DFT results

According to r²SCAN+rVV10, the band of the symmetric C-H stretch of CH3 bonded to Si (3 modes per cell) at the reacting site before the step O-SiMe3* + Al2Me6 → O-Al2Me5* + SiMe4 (earlier: SiMe3(NMe2) binds at O-H and loses NMe2 as HNMe2) on surface-hydroxylated α-Al<sub>2</sub>O<sub>3</sub>(0001) with bridge-bonded OH at an areal density of 15.3 nm⁻² (slab model with a cell area of 1.4 nm²) (remark: such values missed their lab check in r2SCAN+rVV10) has a min. harmonic freq. in the band of 2993 cm⁻¹ and a position of the band's highest-lying mode in the harmonic approximation of 3003 cm⁻¹. At the HSE06 ΔSCF on r²SCAN+rVV10 geometries level, a C atom (bonded to 3 H and Al; C-Al 1.97 Å) of intact adsorbed AlMe3 on (10-10) surface of AlN with one NH<sub>2</sub> group bound to each outermost aluminum atom and one hydrogen atom to each outermost nitrogen atom (θ = 1.08 nm⁻²) (remark: not checked against measurements) shows a C 1s XPS chemical shift vs. gas-phase Al(CH3)3 (its C bonded to 3 H and Al) of -2.42 eV.